Calculated properties

formula  symmetry  case  functional  remark  surface energy per unit area [J/m²]
RhNiP  P4/nmm  (100) surface, 3.5 Å film  HISS  doubtful: it includes the strain energy of another functional's geometry  1.8
NbPdGa  I4mm  (110) surface, 12.3 Å film  HISS  doubtful: it includes the strain energy of another functional's geometry  2.0
tetragonal HfCo2Ga5(100) surface  I4/mmm, #139  7.8-Å-thick slab  r²SCAN  -  1.6
monoclinic SrCaAg(001) surface  C2/m, #12  21.7-Å-thick slab  PBEsol  -  0.6
monoclinic RuPSe(010) surface  P21/c, #14  11.8-Å-thick slab  MS1  doubtful: it includes the strain energy of another functional's geometry  1.2
monoclinic YIr3(100) surface  C2/m, #12  8.6-Å-thick slab  vdW-DF-cx  doubtful: it includes the strain energy of another functional's geometry  2.7
orthorhombic CsRbTe3(110) surface  Cmc21, #36  20.5-Å-thick slab  HSE06  -  0.1
monoclinic AgCdAlTe3(010) surface  Cm, #8  8.9-Å-thick slab  PBEsol  -  0.3
Nb4SnC2P  P-6m2  (11-20) surface, 6.5 Å film  r²SCAN  -  2.3
tetragonal ZnAl3(110) surface  P4/mmm, #123  10.0-Å-thick slab  PBEsol  -  1.0
Sn6AsTe3S2  C2/m  (010) surface, 12.7 Å film  r²SCAN  -  0.2
Cs2GeBr6  Fm-3m  (110) surface, 7.5 Å film  r²SCAN  -  0.1
tetragonal RhCo3(110) surface  P4/mmm, #123  5.4-Å-thick slab  r²SCAN  doubtful: it includes the strain energy of another functional's geometry  2.3
monoclinic Nb6Mo(100) surface  C2/m, #12  5.1-Å-thick slab  SOGGA  doubtful: it includes the strain energy of another functional's geometry  2.8
tetragonal LaRuFeSi2(100) surface  I-4m2, #119  6.2-Å-thick slab  PBEsol  -  2.1
monoclinic MnPdTe4(010) surface  C2/m, #12  4.0-Å-thick slab  PBEsol  -  0.6